{"formula": "polar orthorhombic (Pca21) ZrO2 with Y on 12.5% of the cation sites and compensating vacancies on 3.12% of the O sites", "case": "clamped to the polar phase's (111) plane at 0% biaxial strain, in its own lowest orientation, one quasi-random Zr28Y4O62 cell", "xc": "r²SCAN+rVV10", "effective coordination number of Y": 6.8, "mean bond length at Y sites [Å]": 2.298, "effective coordination number of Zr": 6.5, "mean bond length at Zr sites [Å]": 2.138, "effective coordination number of O": 3.3, "mean bond length at O sites [Å]": 2.150}